We ran optB88-vdW//rev-vdW-DF2 on the loss of one H atom from adsorbed HCOOH to the Mo(110) surface, leaving HCOO* and H*, at a N(CH3)2 precoverage of 2.7 per nm² (in-plane cell area 1.12 nm²) (remark: the same calculation in rev-vdW-DF2 missed its lab check on clean surfaces' barriers; any barrier to entering the layer is left out) and found that its transition-state energy relative to the gas-phase reactant is -1.18 eV.
When an O atom (bonded to 2 Ga and 1 Zn; 3.53 Å from the defect) at interstitial H (charge +1; as a hydroxyl; nearest metals Ga at 2.4 Å, Zn at 2.6 Å, Ga at 3.2 Å, Zn at 3.4 Å and Zn at 3.6 Å) in non-crystalline Ga-Zn oxide of metal composition Ga:Zn = 1:1 is calculated with LAK on r2SCAN geometries (remark: such values missed their lab check; a learned potential made the glass; includes a lasting rearrangement of the glass), the electric quadrupole coupling constant C_Q of the O-17 nucleus is 3.97 MHz.
When gaseous NF (name: nitrogen monofluoride) is calculated with G0W0@ωB97X-D3(BJ)//ωB97X-D3(BJ) (remark: not checked against measurements), the ionization energy of occupied level 1, counted from the highest, degenerate levels grouped is 12.7 eV, the ionization energy of occupied level 2, counted from the highest, degenerate levels grouped is 16.7 eV, the ionization energy of occupied level 3, counted from the highest, degenerate levels grouped is 17.8 eV, the ionization energy of occupied level 4, counted from the highest, degenerate levels grouped is 18.6 eV, the ionization energy of occupied level 5, counted from the highest, degenerate levels grouped is 19.3 eV and the ionization energy of occupied level 6, counted from the highest, degenerate levels grouped is 24.3 eV.
When a top Hf atom (originally bonded to 6 F) carrying 4 acac (the surface has 4 F fewer) on amorphous HfOF2 (surface area of 1.39 nm² per cell) is calculated with r2SCAN+rVV10 (remark: a state may be metastable; crowded by its periodic images; one site of one small amorphous model), the Bader charge of the Hf atom is 2.85 e, the sum of the Bader charges of the ligands is -2.58 e, the Hf atom outward displacement is 0.73 angstrom, the minimum bond length of the Hf atom to the surface is 2.12 angstrom and the number of remaining Hf–surface bonds is 2.
We ran r2SCAN on Ge on Y's site next to Ge on Y's site in cubic Y2O3 (space group Ia-3) (in its lowest form at each charge) (remark: not checked against measurements) and found that its lowest principal value of the defect elastic dipole, q = -2, Fermi energy at the valence-band maximum (expansion positive) is 3.1 eV, its P_2 (principal elastic dipole components ordered P_1 ≤ P_2 ≤ P_3, positive = expansive), q = -2, E_F = E_VBM is 7.8 eV and its maximum principal elastic dipole, charge -2, E_F − E_VBM = 0 (positive for expansion) is 14.1 eV.
When the reaction of PtCl2(CO)2 with H2O2 to form Pt(OOH)Cl(CO)2 and HCl in the gas phase is calculated with PBE0-D3(BJ)//ωB97X-D3(BJ) (remark: the same calculation in ωB97M-V missed its lab check on activation energies), the singlet TS enthalpy relative to isolated reactants (T = 298 K) is 66.2 kJ mol⁻¹.
When a surface Co atom (bonded to 7 Si, and to Ti of the adsorbate; 0.6 Å below the adsorbate-free surface's top heavy atom) beside reacted TiI4 (split into I3Ti (on Co and Si) and I (on Co and Si)) on adsorbate-free (111) surface of CoSi2 with Si/Co/Si as its top three atomic layers (adsorbate coverage of 0.91 per nm²) is calculated with r2SCAN+rVV10 (remark: other products may be lower), the shortest Co-Si bond distance is 2.21 angstrom, the largest bonded Co–Si distance is 2.34 angstrom and the surface–adsorbate Co–Ti bond length is 2.67 angstrom.
We ran r2SCAN on a Ga atom (bonded to 4 O; 3.82 Å from the defect) at an O vacancy (charge +2; the missing O was bonded to 1 In, 1 Ga and 2 Zn; nearest metals Zn at 1.9 Å, Ga at 2.2 Å, In at 2.6 Å, Zn at 2.7 Å and Zn at 3.0 Å) in a-InGaZnO4 at a low density of 4.75 g/cm³ (remark: such values missed their lab check; a learned potential made the glass; includes a lasting rearrangement of the glass) and found that its ⁷¹Ga QCC (C_Q) is -13.4 MHz and its asymmetry η_Q of the quadrupole coupling tensor is 0.52.
We ran HSE06 on the O-H pair (O_N–H_i) in w-AlN (overall spin moment 0 μB when the defect charge is +2, 1 μB when it is +1, metastable arrangement when it is +2) (remark: one charge is never the lowest (negative U); the pair isn't bound at some charges; one vibration describes it poorly; from an extrapolated curve; such values missed their lab check) and found that its S (q = +1, from the q = +2 geometry) is 37.
When In on Sn's site next to interstitial H in rutile SnO2 (space group P42/mnm) (charge +1, spin 1/2, about C1 symmetry, nucleus: Sn with 6 O at 2.04 to 2.09 Å, 4.78 Å from the atom with the most spin) is calculated with r2SCAN on HSE06 geometries (remark: the isotropic part lacks core polarization), the isotropic ¹¹⁹Sn hyperfine coupling constant A_iso is 31.3 MHz and the anisotropic ¹¹⁹Sn hyperfine coupling constant b (A∥ = a + 2b) is -0.52 MHz.
We ran r2SCAN+rVV10 on a Cl atom (bonded to Al; one of 2 alike) of intact adsorbed AlCl3 on adsorbate-free (100) surface of Si0.5Ge0.5 with p(2×2)-ordered tilted dimers (adsorbate coverage of 0.82 per nm²) (remark: one random arrangement of the alloy) and found that its d_Cl-Al is 2.09 angstrom and its perpendicular height above the outermost heavy atom of the adsorbate-free substrate is 3.5 angstrom.
We ran r2SCAN+rVV10 on the band of the O-C stretch of CH3 bonded to O (the lower in wavenumber of 2 such; one mode per cell) at the reacting site after the step Si-H* + Hf(OMe)4 → Si-Hf(OMe)3* + MeOH on H–Si(100)(2×1) with one Si–H bond per dimer atom (in-plane cell area of 1.2 nm²) (remark: the product may have lower forms) and found that its average bond length for the stretching mode is 1.399 angstrom, its Cartesian spring constant between the bonded atoms along the internuclear axis is 22.6 eV/Å² and its participation of the named motion in the band is 69 %.
When the band of the twist of NH2 bonded to Hf and Si (mixed with the rock of NH2 bonded to Hf and Si; one mode per cell) at the reacting site after the step N-Hf(NH2)(NEtMe)2* + NH3 → N-Hf(NH2)2(NEtMe)* + HNEtMe (earlier: Hf(NEtMe)4 binds at N-H and loses NEtMe as HNEtMe, then NH3 replaces the grafted group's NEtMe with NH2, releasing HNEtMe) on β-Si3N4(0001) (NH2: 6.0 nm⁻², NH: 6.0 nm⁻²) (in-plane cell area of 1.5 nm²) is calculated with rev-vdW-DF2 (remark: such values missed their lab check in r2SCAN+rVV10; the product may have lower forms), the harm. freq. is 895 cm^-1.
We ran rev-vdW-DF2 on r2SCAN+rVV10 geometries on Sn single atom + V_Se(top) + V_Se(bottom), nearest pair, in free-standing 1T-HfSe2 monolayer (remark: the same calculation in r2SCAN+rVV10 missed its lab check; may not be converged; the empty opening is metastable) and found that its E_sheet + E_free atom − E_sheet+atom at the most stable site is 3.21 eV, its relative energy of the permeation transition state (reference: isolated atom) is -2.99 eV, its ΔE_min (ref. adatom on pristine sheet) is -0.97 eV and its E_TS for penetration vs. adatom on the pristine sheet is -0.75 eV.
When As_Si at the N_2O≡Si• dangling-bond site near the Si4O5N2/Si(001) interface (d_int = 1.9 Å (in a-Si4O5N2, from interface #1)) is calculated with HSE06 (remark: one site in one model), the net spin magnetic moment in charge state -1 is 1 μB, the shortest bond distance from the As atom, to a neighbouring N, charge state -1 is 1.929 angstrom, the q_IAO(As), charge state -1 is 0.73 e and the highest Hirshfeld atomic spin density, on As, q = -1 is 0.60 μB.
When N_O in amorphous In-Ga-Zn-O (In:Ga:Zn = 2:3:1) (O site, first coordination shell in the undefected structure: 2 Ga (1.81, 1.87 Å) + 1 In (2.25 Å)) is calculated with HSE06 (remark: a learned potential made the glass; not checked against measurements, and a related check on crystals missed; the RPA puts such levels lower in energy; one site in one model), the E_c − ε(+/−) is 1.01 eV.
When a Ta-for-Al substitution in Al2AsSb (space group P-4m2) (chemically ordered alloy) is calculated with r2SCAN+rVV10 with HSE06 band edges, the lowest thermodynamically stable charge state is 0.00 e.
When SiH4 on CoSi(100) (Co/Si termination) precovered by N,N′-dimethylacetamidinate at 3.2 per nm² (1.56 nm² cell, Me-amd: N,N'-dimethylacetamidinate) is calculated with optB88-vdW//rev-vdW-DF2 (remark: the same calculation in rev-vdW-DF2 missed its lab check on clean surfaces; it may split as it lands; the layer has a lower arrangement that the search missed), the adsorption energy E_ads (negative = bound) is -0.82 eV.
When a Ga atom (bonded to 4 O at 1.82 to 1.89 Å) in amorphous indium gallium zinc oxide with an atomic ratio of In:Ga:Zn = 1:3:6 (defect-free quenched configuration #8) is calculated with LAK on r2SCAN geometries (remark: such values missed their lab check; a learned potential made the glass), the ⁷¹Ga QCC (C_Q) is -9.4 MHz.
We ran HSE06-D3(BJ)//r2SCAN+rVV10 on the reaction Si(SiH3)4(g) + H* → Si(SiH3)3* + SiH4(g) (exchange with a surface group; the two bonds swap partners) at a surface Ge atom on H-covered Ge(111) (1.25 nm² cell) (remark: not checked against measurements) and found that its energy of the separated products relative to the separated reactants is -0.82 eV.
When an O atom (neighbours In at 2.10 Å (which has 6 O), In at 2.19 Å (6 O), In at 2.29 Å (6 O), In at 2.39 Å (6 O)) in non-crystalline In-Zn oxide of metal composition In:Zn = 5:1 (defect-free quenched configuration #6, spectral broadening 1 eV, measured ZnO peak used as the energy calibration standard) is calculated with LAK with a full core hole on r2SCAN geometries (remark: not checked against measurements; a learned potential made the glass), the O K-edge absorption cross section at the 1st of 5 peaks is 1.02 Mb, the peak absorption cross section at the oxygen K edge (2nd peak out of 5) is 0.52 Mb, the σ_abs at the 3rd of 5 O K-edge peaks is 0.76 Mb, the O K-edge absorption cross section at the 4th of 5 peaks is 0.59 Mb and the O K-edge absorption cross section at the 5th of 5 peaks is 0.36 Mb.
When Ca-doped monoclinic ZrO2 (P21/c) with Ca on 6.25% of cation sites and charge-compensating vacancies on 3.12% of O sites (coherent with the (001) plane of the polar phase at +2% biaxial strain, in its own most stable orientation, one SQS supercell (Zr30Ca2O62)) is calculated with HSE06 on r2SCAN+rVV10 geometries (remark: not checked against measurements), the calculated electronic band gap (counting any defect levels) is 5.0 eV.
We ran harmonic transition-state theory on r2SCAN+rVV10//rev-vdW-DF2 on the reaction Rh(EtCp)(cod)* → Rh(cod)* + (EtCp)* on Rh(211) precovered with 1.1 (EtCp) per nm² (1.78 nm² cell, cod: 1,5-cyclooctadiene) (remark: the same calculation in rev-vdW-DF2 missed its lab check on clean surfaces' barriers; an adsorbate's ring lies on the surface, and has nearly left its metal; the slab's lower magnetic state isn't used; may be too fast, as any rise to the separated fragments isn't counted) and found that its log10 of the forward rate coefficient in s⁻¹ at 200 °C is 12.9, its log10 of the forward rate coefficient in s⁻¹ at 300 °C is 12.8 and its log10 of the forward rate coefficient in s⁻¹ at 400 °C is 12.8.
We ran ωB97M-V//r2SCAN+rVV10 on the reaction O-Si(OEt)3* + H2O → O-Si(OH)(OEt)2* + EtOH (co-reactant's ligand exchange; following O-H* + Si(OEt)4 → O-Si(OEt)3* + EtOH; the grafted Si is bonded to two O of the surface) on hydroxylated monoclinic HfO2(-111), with 2.3 terminal OH and 2.3 bridging OH per nm² (1.31 nm² cell) (remark: r2SCAN+rVV10 missed its lab check on barriers; a higher saddle may lie on the way; other bonds change too; the barrier may be largely the molecule's release from another site) and found that its E_a,rev (from adsorbed products) is 0.66 eV.